At the rVV10 level, MoNbS4 in Pmmn, no. 59 shows a formation energy of -1.06 eV/atom.

According to r2SCAN+rVV10, PdNi4Cu4In3 in P3m1 (at 3 GPa) has a density of states within about 0.4 eV of the Fermi level of 0.493 states/eV per atom.

According to CHGNet 0.3.0 (machine-learned potential), Fe2CoMn3 in P2/m (-1% biaxial strain in the (010) plane) has a volume of 10.5 Å³/atom.

At the r²SCAN level, Zr3InN2 in P63/mmc (at 12 GPa) shows a density of states within about 0.4 eV of the Fermi level of 0.444 states/eV per atom.

At the PBEsol+DMFT level, V3NbHf2N6 in P3m1, no. 156 shows a largest lasting moment of a d shell in the paramagnet of 1.863 μB and a largest instantaneous moment of a d shell of 2.387 μB.

At the HSE level, MnIr4Ge6 in I-42m, no. 121 (remark: not the ground state) shows a formation energy of -0.43 eV/atom.

At the r²SCAN level, CuAgSiSSe2 in P2_1, no. 4 shows a volume of 21.3 Å³/atom.

According to TASK, NbCu3Al8 in C222, no. 21 (P = 12 GPa) has a density of states within about 0.4 eV of the Fermi level of 0.257 states/eV per atom.

According to GGA-PBEsol, VMnFeGa in P-43m, no. 215 has a density of states within about 0.4 eV of the Fermi level of 0.716 states/eV per atom, a spin polarisation near the Fermi level of -53.92 %, a shear modulus (Hill average) of 117.6 GPa, a Young's modulus (Hill average) of 302.1 GPa, a highest zone-centre vibration of the computed cell of 315.1 cm⁻¹ and a largest spin moment on one atom of 0.971 μB.

According to HISS, CsKUBr6 in F-43m, no. 216 has a magnetic moment of 0.22 μB/atom.

At the r²SCAN level, Co6PtPd in Cm, no. 8 shows a density of states within about 0.4 eV of the Fermi level of 0.821 states/eV per atom, a spin polarisation near the Fermi level of -70.55 % and a largest spin moment on one atom of 2.091 μB.

According to GGA-PBEsol, FeSe2I in C2/m, no. 12 has a mean distance from the Se site to its 4 nearest neighbours of 2.487 Å.